First-principles data

Crystal	System	Theory	Remark	Result
the reaction Ti(C2H4)F3* → TiF3* + C2H4* on Al-terminated Al3Ti(110)	-	harmonic transition-state theory on optB88-vdW//rev-vdW-DF2	the same calculation in rev-vdW-DF2 missed its lab check on barriers	log10(k1/s⁻¹), forward step, T = 200 °C 4.5; log10(k1/s⁻¹), forward step, T = 300 °C 6.1; log10(k1/s⁻¹), forward step, T = 400 °C 7.1; log10(k_rev/s⁻¹) at 300 °C, per site at unit coverages 11.7
the reaction cyclo[CH(O)CHCHCHCHCH]* → C6H6* + O* on Mo(111)	-	harmonic transition-state theory on r²SCAN+rVV10//rev-vdW-DF2	the same calculation in rev-vdW-DF2 missed its lab check on barriers	log10(k1/s⁻¹), forward step, T = 200 °C 9.6; log10(k1/s⁻¹), forward step, T = 300 °C 10.2; log10(k1/s⁻¹), forward step, T = 400 °C 10.7; log10(k_rev/s⁻¹) at 300 °C, per site at unit coverages -1.2
reaction Ti(CH3)* → Ti* + CH3* on Si-terminated TiSi(210) (axes b < c < a)	-	harmonic transition-state theory on RPBE//rev-vdW-DF2	-	log10(k1/s⁻¹), forward step, T = 200 °C 3.0; log10(k1/s⁻¹), forward step, T = 300 °C 4.9; log10(k1/s⁻¹), forward step, T = 400 °C 6.1; log10(k_rev/s⁻¹) at 300 °C, per site at unit coverages 12.6
decomposition of chemisorbed or physisorbed HCHO to surface-bound HCO and H on Al/Co-terminated CoAl(110)	-	harmonic transition-state theory on r²SCAN+rVV10//rev-vdW-DF2	the same calculation in rev-vdW-DF2 missed its lab check on barriers; the slab's lower magnetic state isn't used	log10(k1/s⁻¹), forward step, T = 200 °C 13.0; log10(k1/s⁻¹), forward step, T = 300 °C 13.1; log10(k1/s⁻¹), forward step, T = 400 °C 13.1; log10(k_rev/s⁻¹) at 300 °C, per site at unit coverages 7.6; log10 γ at 300 °C, γ = reaction probability per gas-surface collision 0.0
surface reaction SiBrCl_ads → SiCl_ads + Br_ads on C54-type TiSi2(131) terminated by both Si and Ti atoms (axis convention a < b < c)	-	harmonic transition-state theory on rev-vdW-DF2	this method missed its lab check on barriers; further bonds break past the saddle	log10(k1/s⁻¹), forward step, T = 200 °C 12.2; log10(k1/s⁻¹), forward step, T = 300 °C 12.2; log10(k1/s⁻¹), forward step, T = 400 °C 12.2; log10(k_rev/s⁻¹) at 300 °C, per site at unit coverages 10.4
reaction SiC* → C* + Si* on Si-terminated NiSi2(111)	-	harmonic transition-state theory on RPBE//rev-vdW-DF2	the surface itself rearranges	log10(k1/s⁻¹), forward step, T = 200 °C 2.2; log10(k1/s⁻¹), forward step, T = 300 °C 4.0; log10(k1/s⁻¹), forward step, T = 400 °C 5.3; log10(k_rev/s⁻¹) at 300 °C, per site at unit coverages 4.4
decomposition of chemisorbed or physisorbed Al(CH3)BrCl to surface-bound Al(CH3)Br and Cl on Al/Sc-terminated Al3Sc(111)	-	harmonic transition-state theory on RPBE//rev-vdW-DF2	-	log10(k1/s⁻¹), forward step, T = 200 °C 10.5; log10(k1/s⁻¹), forward step, T = 300 °C 10.8; log10(k1/s⁻¹), forward step, T = 400 °C 11.1; log10(k_rev/s⁻¹) at 300 °C, per site at unit coverages 9.4; log10 γ at 300 °C, γ = reaction probability per gas-surface collision 0.0
RhF dissociation step (RhF(a) → Rh(a) + F(a)) on Rh(111) with an existing nitrogen adlayer of 6.0 atoms/nm²	1.01 nm² cell	harmonic transition-state theory on RPBE//rev-vdW-DF2	the layer has a lower arrangement that the search missed	log10(k1/s⁻¹), forward step, T = 200 °C 1.7; log10(k1/s⁻¹), forward step, T = 300 °C 3.6; log10(k1/s⁻¹), forward step, T = 400 °C 4.9; log10(k_rev/s⁻¹) at 300 °C, per site at unit coverages 8.7
the reaction Ru(EtCp)(dmpd)* + H* → Ru(dmpd)* + EtCpH* on Ru(0001) precovered with 5.0 H per nm²	1.59 nm² cell, EtCpH: 1-ethylcyclopentadiene, dmpd: 2,4-dimethylpentadienyl	harmonic transition-state theory on RPBE//rev-vdW-DF2	the search may have missed a lower arrangement of the layer; the path may rise further; only an estimate, as no saddle converged; may be too fast, as any rise to the separated fragments isn't counted	log10 of the forward rate constant in s⁻¹ at 200 °C, per site at unit coverages 1.8; log10 of the forward rate constant in s⁻¹ at 300 °C, per site at unit coverages 3.7; log10 of the forward rate constant in s⁻¹ at 400 °C, per site at unit coverages 5.1
surface reaction Ti(NH)F3* + H* ⟶ Ti(NH)F2* + HF* on the N/Ti-terminated TiN(100) slab	-	harmonic transition-state theory on RPBE//rev-vdW-DF2	freeing the products takes more than this barrier; only an estimate, as no saddle converged; a reactant or product has no intact minimum	log10 of the forward rate constant in s⁻¹ at 200 °C, per site at unit coverages -3.6; log10 of the forward rate constant in s⁻¹ at 300 °C, per site at unit coverages -0.6; log10 of the forward rate constant in s⁻¹ at 400 °C, per site at unit coverages 1.5
the reaction SiCl(CH3)3* → Si(CH3)3* + Cl* on Cu(111)	-	harmonic transition-state theory on RPBE//rev-vdW-DF2	the reactant is unbound in this method, so this means little	log10(k1/s⁻¹), forward step, T = 200 °C -2.6; log10(k1/s⁻¹), forward step, T = 300 °C -0.1; log10(k1/s⁻¹), forward step, T = 400 °C 1.7
the reaction star-C4* → CCC* + C* on Si-terminated IrSi(011) (axes b < a < c)	star-C4: three bare carbon atoms around a fourth	harmonic transition-state theory on r²SCAN+rVV10//rev-vdW-DF2	the same calculation in rev-vdW-DF2 missed its lab check on barriers	log10(k1/s⁻¹), forward step, T = 200 °C -1.5; log10(k1/s⁻¹), forward step, T = 300 °C 1.2; log10(k1/s⁻¹), forward step, T = 400 °C 3.1; log10(k_rev/s⁻¹) at 300 °C, per site at unit coverages 3.0
CH2NH2* → CH2* + NH2* on Ir(111)	-	harmonic transition-state theory on rev-vdW-DF2	this method missed its lab check on barriers	log10(k1/s⁻¹), forward step, T = 200 °C -4.6; log10(k1/s⁻¹), forward step, T = 300 °C -1.3; log10(k1/s⁻¹), forward step, T = 400 °C 1.0; log10(k_rev/s⁻¹) at 300 °C, per site at unit coverages 0.3
transfer of the cyclic CCHCHCHCH ligand from adsorbed Ni(cyclo[CCHCHCHCH])(NO) to the Ni(111) surface, giving Ni(NO)* and cyclo[CCHCHCHCH]*	-	harmonic transition-state theory on rev-vdW-DF2	this method missed its lab check on barriers; a ligand is bound by another atom than usual; close to its periodic image, so may depend on the cell's size	log10(k1/s⁻¹), forward step, T = 200 °C -0.2; log10(k1/s⁻¹), forward step, T = 300 °C 2.1; log10(k1/s⁻¹), forward step, T = 400 °C 3.7; log10(k_rev/s⁻¹) at 300 °C, per site at unit coverages 11.5
the reaction NH3* + I* → NH2* + HI* on Hf/N-terminated HfN(100)	-	harmonic transition-state theory on RPBE//rev-vdW-DF2	the program warned about an electronic state; a lower path, on which other bonds change too, may exist; freeing the products takes more than this barrier; a lower minimum lies just before the saddle; probably too high; only an estimate, as no saddle converged; a reactant or product has no intact minimum	log10 of the forward rate constant in s⁻¹ at 200 °C, per site at unit coverages -9.1; log10 of the forward rate constant in s⁻¹ at 300 °C, per site at unit coverages -5.3; log10 of the forward rate constant in s⁻¹ at 400 °C, per site at unit coverages -2.6
cleavage of Al(C2H5)Cl* into AlCl* and C2H5* on γ-TiAl(110) terminated by Al	-	harmonic transition-state theory on optB88-vdW//rev-vdW-DF2	the same calculation in rev-vdW-DF2 missed its lab check on barriers	log10(k1/s⁻¹), forward step, T = 200 °C 8.1; log10(k1/s⁻¹), forward step, T = 300 °C 8.8; log10(k1/s⁻¹), forward step, T = 400 °C 9.3; log10(k_rev/s⁻¹) at 300 °C, per site at unit coverages 11.4
the reaction H2O* + O* → 2 OH* on Si-terminated TaSi2(10-12)	-	harmonic transition-state theory on r²SCAN+rVV10//rev-vdW-DF2	the same calculation in rev-vdW-DF2 missed its lab check on barriers; the surface itself rearranges	log10 of the forward rate constant in s⁻¹ at 200 °C, per site at unit coverages 10.8; log10 of the forward rate constant in s⁻¹ at 300 °C, per site at unit coverages 10.9; log10 of the forward rate constant in s⁻¹ at 400 °C, per site at unit coverages 11.0
formation of adsorbed carbon and boron atoms from adsorbed BC on silicon-terminated CoSi2(111)	-	harmonic transition-state theory on r²SCAN+rVV10//rev-vdW-DF2	the same calculation in rev-vdW-DF2 missed its lab check on barriers	log10(k1/s⁻¹), forward step, T = 200 °C -9.3; log10(k1/s⁻¹), forward step, T = 300 °C -5.4; log10(k1/s⁻¹), forward step, T = 400 °C -2.7
SiH2F2(a) → SiH2F(a) + F(a) on the Si-terminated (110) face of Mo3Si	-	harmonic transition-state theory on rev-vdW-DF2	this method missed its lab check on barriers	log10(k1/s⁻¹), forward step, T = 200 °C 5.7; log10(k1/s⁻¹), forward step, T = 300 °C 6.9; log10(k1/s⁻¹), forward step, T = 400 °C 7.8; log10(k_rev/s⁻¹) at 300 °C, per site at unit coverages 10.5; log10 γ at 300 °C, γ = reaction probability per gas-surface collision 0.0
the reaction CH2NH* → CH2N* + H* on Si-terminated MnP-type RhSi(011) (axes b < a < c)	-	harmonic transition-state theory on r²SCAN+rVV10//rev-vdW-DF2	the same calculation in rev-vdW-DF2 missed its lab check on barriers	log10(k1/s⁻¹), forward step, T = 200 °C 4.0; log10(k1/s⁻¹), forward step, T = 300 °C 5.9; log10(k1/s⁻¹), forward step, T = 400 °C 7.2; log10(k_rev/s⁻¹) at 300 °C, per site at unit coverages 6.4; log10 γ at 300 °C, γ = reaction probability per gas-surface collision 0.0
the reaction Ni(CH2CCH2)(Cp)* → Ni(Cp)* + CH2CCH2* on Ni-terminated δ-Ni2Si(100) (axes b < a < c)	-	harmonic transition-state theory on RPBE//rev-vdW-DF2	-	log10(k1/s⁻¹), forward step, T = 200 °C 9.3; log10(k1/s⁻¹), forward step, T = 300 °C 9.9; log10(k1/s⁻¹), forward step, T = 400 °C 10.3; log10(k_rev/s⁻¹) at 300 °C, per site at unit coverages 7.2
the reaction CHCHC* → CHC* + CH* on Al-terminated RuAl(100)	-	harmonic transition-state theory on optB88-vdW//rev-vdW-DF2	the same calculation in rev-vdW-DF2 missed its lab check on barriers	log10(k1/s⁻¹), forward step, T = 200 °C -5.2; log10(k1/s⁻¹), forward step, T = 300 °C -1.9; log10(k1/s⁻¹), forward step, T = 400 °C 0.4; log10(k_rev/s⁻¹) at 300 °C, per site at unit coverages 5.9
SiH3Cl* → SiH2Cl* + H* on Si-terminated HfSi(210) (b < c < a)	-	harmonic transition-state theory on RPBE//rev-vdW-DF2	it probably has a faster way to split	log10(k1/s⁻¹), forward step, T = 200 °C 11.5; log10(k1/s⁻¹), forward step, T = 300 °C 11.9; log10(k1/s⁻¹), forward step, T = 400 °C 12.2; log10(k_rev/s⁻¹) at 300 °C, per site at unit coverages 11.6; log10 γ at 300 °C, γ = reaction probability per gas-surface collision -0.1
the reaction CH3NH* → CH3* + NH* on Si-terminated tetragonal MoSi2(112)	-	harmonic transition-state theory on optB88-vdW//rev-vdW-DF2	the same calculation in rev-vdW-DF2 missed its lab check on barriers	log10(k1/s⁻¹), forward step, T = 200 °C -9.4; log10(k1/s⁻¹), forward step, T = 300 °C -5.4; log10(k1/s⁻¹), forward step, T = 400 °C -2.7; log10(k_rev/s⁻¹) at 300 °C, per site at unit coverages -12.5